First-principles data

formula & functional & remark & E$_a$ from the adsorbed reactant [eV] \\
\hline
the reaction SiHCH2CHCH2* → SiCH2CHCH2* + H* on Ni/Si-terminated NiSi(111) & RPBE//rev-vdW-DF2 & the surface itself rearranges; the saddle is mainly another motion than the bond's breaking & 0.91 \\
CHOH(ads) → COH(ads) + H(ads) on Si-terminated NbSi$_2$(10$\bar{1}$2) & rev-vdW-DF2 & this method missed its lab check; the surface itself rearranges & 0.68 \\